According to LDA on r²SCAN+rVV10 geometries, a short-circuited TiN(111)/Hf0.5Zr0.5O2(001)/TiN(111) capacitor with a polar Pca2_1 film and Ti-terminated electrodes (8 cation planes thick, ordered alloy, rock-salt TiN strained to fit the film, abrupt single-domain model, polarization counted from cubic fluorite, polarized from bottom to top, with one added H atom in the top electrode, one per 79 Å², neutral cell) (remark: not checked against measurements; the film became distorted at an interface) has a formation energy of the inserted hydrogen atom relative to H2 at 0 K, uncorrected of 1.75 eV.
At the optB88-vdW//rev-vdW-DF2 level, *CH3CH2I → *C2H5 + *I on CO*-precovered Ir(111), 7.8 CO* nm⁻² (in-plane cell area 1.03 nm²) (remark: not checked against measurements; the layer rearranges into a higher form than its reference, and a lower one may exist) shows a reaction energy for separately adsorbed reactants and products of -0.65 eV.
According to rev-vdW-DF2, an ordered monolayer of the thiol C10H5F17S (R-SH → RS* + H*, R = 1H,1H,2H,2H-perfluorodecyl, H* on a surface anion) on clean β-Ga2O3(010) (remark: this kind of calculation missed its lab check) has a surface density that minimises the energy per molecule, of the two values 1.46 and 2.91 of 1.46 molecules/nm².
According to harmonic transition-state theory on r²SCAN+rVV10//rev-vdW-DF2, the reaction Ti(cyclo[CCHCHCHCH])(Cp)* → Ti(Cp)* + cyclo[CCHCHCHCH]* on Si/Ti-terminated Ti5Si3(0001) (remark: the same calculation in rev-vdW-DF2 missed its lab check on barriers; run without spin, with rev-vdW-DF2's change with spin added; the program warned about an electronic state; the path may rise further; only an estimate, as no saddle converged) has a log10(k_rev/s⁻¹) at 300 °C, per site at unit coverages of 7.5.